First-principles data

When ordered Ga0.2Al0.8Sb [No. 119] is calculated with HSE06, the theoretical direct gap E_g,dir is 1.507 eV. When Ga0.2Al0.8Sb (alloy, F-43m) is measured, the band gap is 1.49 eV (300 K, cast ingot, p-type 8.6e17 to 2.8e18 cm-3, optical).
When KSnS3 [No. 2] ((001) biaxial strain, ε = -3%) is calculated with HSE06, the theoretical direct gap E_g,dir is 2.656 eV.